Cl-containing symmetric tilt CSL boundary Σ13 (320)[001] in fcc-Cu, substituting for Cu, 1.45 solute atoms per nm² | r2SCAN | nearest-neighbor Cl-Cu distance (shortest): 2.32 Å | q<sub>Bader</sub>(Cl solute): -0.61 e | expansion normal to the boundary relative to the clean boundary: 0.12 Å
zinc-blende CuCl (F-43m) | rev-vdW-DF2 (remark: has imaginary modes) | shortest Cl-Cu interatomic distance: 2.331 Å